Computed values

crystal  symmetry  case  method  remark  result
orthorhombic Cu₂GeS₃  Imm2, orthorhombic  -1.2% uniaxial strain along [001]  SOGGA  -  atomic volume 17.7 Å^3/atom
monoclinic GaInSTe₂  Cc, monoclinic  -1.5% biaxial strain in the (001) plane, other dimensions held  GW (G0W0@HSE06)  -  calculated Eg (direct) 2.480 eV
orthorhombic AsIn₃P₃Sb  Amm2, orthorhombic  -  r2SCAN+rVV10  -  atomic volume 25.4 Å^3/atom
monoclinic Be₂CdSe₄Zn  Pc, monoclinic  -  LDA  doubtful: it includes the strain energy of another functional's geometry  enthalpy of mixing ΔH_mix from the Pna21 end members BeZnSe₂ and BeCdSe₂ 5.431 meV/atom
HfSi2S6  P-31m  -  PBE0  -  calculated bandgap 2.62 eV
rhombohedral Ge₃N₈PbSi₂  R3m, rhombohedral  -  revPBE0+SOC  -  calculated bandgap 3.72 eV
trigonal C₃CrSiTa  P3m1, trigonal  -  HSE06  -  magnetization M 0.46 μB per atom
orthorhombic C₆Si₅Sn  Pmm2, orthorhombic  -  r²SCAN  -  longitudinal sound velocity vl (polycrystalline) 10.39 km/s; shear sound speed (polycrystalline) 6.546 km/s; θD from elastic constants 960.2 K
orthorhombic CZr₃  Immm, orthorhombic  -  LDA  doubtful: it includes the strain energy of another functional's geometry  ΔHf -0.40 eV per atom
cubic CoMn₃  Pm3̄m, cubic  -  PBEsol+DMFT  -  largest persistent d-electron local moment in the paramagnet 0.639 μB; largest instantaneous d-electron local moment 2.123 μB; ratio of the quasiparticle effective mass to the band mass 1.786
monoclinic CaHfNa₂Te₄  P2/m, monoclinic  -1.6% biaxial strain in the (001) plane  PBEsol  without LO-TO splitting  highest phonon wavenumber at q = 0 (without LO–TO splitting) 215 cm^-1
RbK4CuSb2  R-3m  -  SevenNet-0+D3(BJ) (machine-learned potential)  -  ΔHf -0.36 eV per atom